[HISS] Na2ThF6 (space group P321), (10-10) surface, 20.7 Å film: ionization potential = 10.3 eV
[vdW-DF2] chalcopyrite silver indium selenide, Be atom occupying an Ag lattice site, sublattice concentration 1/8: substitution energy = -0.2 eV
[r2SCAN+rVV10] orthorhombic silicon carbide(010) surface (space group Amm2, no. 38), 6.3 Å thick film: work function = 4.6 eV [experimental value: SiC (4H, P63mc): work function = 4.5 eV]
[DFT (PBEsol)] orthorhombic Pt8ZnIn5Ga2 (space group Amm2, no. 38) (remark: doubtful: the cell and its end members may not have kept one structure): energy of mixing from Pt4Zn3Ga and Pt4In3Ga in the I4/mmm structure = 12.61 meV/atom
[HISS] rhombohedral YScCSe(11-20) surface (space group R3m, no. 160), 3.6 Å thick film: theoretical band gap = 2.2 eV
[hybrid DFT (HSE06)] trigonal Ga5Al3N7P (space group P3m1, no. 156) (remark: doubtful): theoretical gap between filled and empty levels = 0.092 eV
[DFT (r2SCAN)] trigonal ordered Mg0.5Zn0.5MoN2 (space group P-3m1, no. 164): lattice constant a = 2.900 Å, lattice constant c = 10.82 Å
[r2SCAN+rVV10] MgY2CoO6 (space group R-3), (11-20) surface, 8.1 Å film: net moment = 0.2 μB per atom